MgHgS2 in Cm by r²SCAN => lowest optical phonon frequency at Γ (imaginary shown as negative) 58.26 cm-1
CdHg4Se2Te3 in R3m by MACE-MPA-0 (machine-learned potential) => lowest optical phonon frequency at Γ (imaginary shown as negative) 17.42 cm-1
Sn2OFBr in Cmme by GGA-PBEsol => lowest optical phonon frequency at Γ (imaginary shown as negative) 38.57 cm-1
Re2SSe2Te in P-1 by rVV10 => lowest optical phonon frequency at Γ (imaginary shown as negative) 101.9 cm-1
RbPtO6I in P312 by GGA-PBEsol => lowest optical phonon frequency at Γ (imaginary shown as negative) 67.15 cm-1
Mg2PtSn in P63/mmc by AM05 => lowest optical phonon frequency at Γ (imaginary shown as negative) 54.42 cm-1
Sr2InAs2 in Cmc2_1 by GGA-PBEsol => lowest optical phonon frequency at Γ (imaginary shown as negative) 35.91 cm-1
BaAgSbSe3 in P2_1/m by GGA-PBEsol => lowest optical phonon frequency at Γ (imaginary shown as negative) 32.09 cm-1
Pb2Sn2SeTe3 in R-3m by GGA-PBEsol => lowest optical phonon frequency at Γ (imaginary shown as negative) 34.73 cm-1
TaNbMnB4 in Imm2 by GGA-PBEsol => lowest optical phonon frequency at Γ (imaginary shown as negative) 168.6 cm-1
CoCrP2 in Pmc2_1 by MACE-MPA-0 (machine-learned potential) => lowest optical phonon frequency at Γ (imaginary shown as negative) 128.4 cm-1
MnPd10 in C2/m by GGA-PBEsol => lowest optical phonon frequency at Γ (imaginary shown as negative) 99.24 cm-1
VNbO4 in Pmma by PET-OMat-S (machine-learned potential) => lowest optical phonon frequency at Γ (imaginary shown as negative) 39.23 cm-1
Ti6C2O in P4_2/mnm by MACE-MPA-0 (machine-learned potential) => lowest optical phonon frequency at Γ (imaginary shown as negative) 96.23 cm-1
Zr3Fe2Au in P4/mmm by MACE-MPA-0 (machine-learned potential) => lowest optical phonon frequency at Γ (imaginary shown as negative) 38.15 cm-1
Co3Cu4 in Imm2 by MEAM (force field) => lowest optical phonon frequency at Γ (imaginary shown as negative) 77.97 cm-1